| Formula | Symmetry | Functional | Remark | Lattice constant c [Å] |
|---|---|---|---|---|
| Mg2ZrIn | P4/mmm | r2SCAN | doubtful | 8.409 |